Simulation summary

Calculations on Pb2CaO2Br2 (C2/m) with an optimally tuned hybrid with spin-orbit coupling yield a calculated Eg of 3.63 eV.

With r²SCAN+rVV10, we obtain for the (0 4 1) face of Ac-Ni-Hg compound Ac2Ni2Hg (Cmmm) (no spin) a WF of 2.90 eV.

Calculations on the Li-Rh-Ir compound Li2RhIr (P-3m1) (face: (0 0 1)) with r2SCAN yield an average surface energy of the equilibrium crystal shape of 1.58 J m⁻², an area fraction of the dominant facet family in the Wulff shape of 38 %, an equilibrium morphology flatness of 1.17, an elongation of the Wulff polyhedron of 1, a sphericity of the Wulff shape of 0.92 and a formation energy of a 5 nm nanoparticle of -0.047 eV per atom.

Calculations on the titanium cadmium nitride Ti2Cd2N (P-3m1) with r2SCAN yield a volume of 15.5 Å^3/atom.

With r²SCAN+rVV10, we obtain for the (0 0 1) face of CuY2O2Br3 (Pm) (another cut) a specific surface energy of 0.12 J m⁻².

Calculations on TiN on 1.8 nm HfO2 and 0.74 nm SiO2, oxygen plane with 1 N with PBEsol yield a work of separation W_sep of 5.54 J m⁻².

Calculations on the point defect V_Ag in yttrium silver telluride YAgTe2 (P3m1) with a hydrogen-like model (on r²SCAN's band mass) yield an acceptor energy level EA measured from the top of the valence band of 0.03 eV and a deepest defect transition level, from the nearer of the VBM and CBM of 0.03 eV.

Calculations on InP, doped with 10^18.3 cm⁻³ Zn, grown at 475 °C with anion share 0.33 and 10^−1 bar of hydrogen, annealed at 475 °C with HSE (33% exact exchange) defect and phase energies in mass action yield a thermodynamic supersaturation of 0.0163 eV.

Calculations on In2O3: In2O3 with 4 F added and 1 O removed, in charge state −1, structure cedeb5 with our DFT code (PBEsol) yield a total energy change from the initial state of 0.62 eV.

With PBE, we obtain for the (110) surface of Y2Tc (I4/mcm) (remark: perhaps lowered by a distortion) a specific surface energy of 0.99 J m⁻².

With r²SCAN+rVV10, averaged at 300 K, we obtain for the mercury beryllium fluoride HgBe2F6 (C2/c) a mean hole effective mass mh* of 9.93 m_e.

With r²SCAN+rVV10, we obtain for AcPaO4 (R-3m) an E_f of -4.00 eV per atom.

Calculations on the potassium tin oxide K2SnO2 (P212121) with r2SCAN yield a net spin moment of 0.00 μB per atom.

Calculations on the strontium rhodium tantalum oxide Sr2RhTaO6 (P21/c) with r²SCAN+rVV10 yield an E_f of -2.81 eV per atom.

Calculations on monazite NdPO4 with r2SCAN (remark: 4f moments left out) yield a net spin moment of 0.00 μB per atom.

With PBEsol rigid separation, we obtain for the HKMG stack (NbC gate, 2.8 nm HfO2 HK, 0.6 nm SiO2 IL, O plane containing 1 N) a work of separation W_sep of 4.88 J m⁻².

With VASP (PBEsol with hybrid band edges), we obtain for the 4H polytype of SiC containing 10^20.6 Ga dopant atoms/cm³ after growth at 2200 °C with anion share 1 (remark: in holes, at the solubility limit) a log10 of the maximum achievable doping in cm⁻³ of 15.88.

With RPBE, we obtain for the (0001) face of potassium bismuth telluride K3Bi4Te8 (P-3m1) a RPBE ΔE_ads(*H) of -0.04 eV.

Calculations on the beryllium tungsten sulfide BeW2S7 (C2) with DD-r²SCANH with spin-orbit coupling yield a calculated Eg of 2.66 eV.

Calculations on the potassium sodium aluminum sulfide K4NaAlS4 (I-4) with PBE yield a mass density of 1.87 g/cm3, an E_hull (compound itself excluded from the hull) of 78 meV per atom and an atomization energy per atom of 3.17 eV per atom.

With r2SCAN, we obtain for the point defect H_i in B2CN2 (R3m) a binding energy for single-H insertion of -4.52 eV, a relaxation volume Ω_rel of an interstitial hydrogen atom of 5.3 Å3 and a ΔM_tot of the cell on adding one H atom of 1 μ_B.

With r2SCAN, we obtain for the sodium indium oxide NaInO2 (R-3m) a mass density of 5.72 g/cm3 and an E_hull (compound itself excluded from the hull) of -173 meV per atom.

With PBE, we obtain for the La-Ir-Al compound LaIrAl (Pnma) an E_f of -0.82 eV per atom.

With r2SCAN, we obtain for Ruddlesden-Popper HfSr2O4 (I4/mmm) a G of 77 GPa and a Young modulus of 195 GPa.